r2SCAN+rVV10 gives a freestanding ZrO2 membrane with (100) faces and 6 cation layers, derived from the polar oIII polymorph (Pca2_1) (polar c axis, 2 O adsorbed as peroxide per 26 Å² cell on each surface) (remark: not checked against measurements) an avg. cation Bader charge, cation layer no. 1 from surface, avg. of both faces of 2.61 e, an avg. cation Bader charge, cation layer no. 2 from surface, avg. of both faces of 2.68 e and an avg. cation Bader charge, cation layer no. 3 from surface, avg. of both faces of 2.68 e.
r2SCAN+rVV10 predicts that a free-standing (001) film of 6 cation layers cut from tetragonal (P42/nmc) Hf0.5Zr0.5O2 (indexed on a 3.6 × 3.6 × 5.2 Å cell, Hf and Zr in alternate planes, at -3% biaxial strain, bare) (remark: not checked against measurements) has an avg. cation Bader charge, cation layer no. 1 from surface, avg. of both faces of 2.58 e, an avg. cation Bader charge, cation layer no. 2 from surface, avg. of both faces of 2.65 e and an avg. cation Bader charge, cation layer no. 3 from surface, avg. of both faces of 2.66 e.
r2SCAN+rVV10 gives a free-standing HfO2 slab (parent phase: monoclinic P21/c, orientation: (111), cation layers: 5) (bare slab, in-plane cell relaxed, areas from the unrelaxed cell) (remark: not checked against measurements) an avg. cation Bader charge, cation layer no. 1 from surface, avg. of both faces of 2.62 e, an avg. cation Bader charge, cation layer no. 2 from surface, avg. of both faces of 2.65 e and an avg. cation Bader charge, cation layer no. 3 from surface, avg. of both faces of 2.65 e.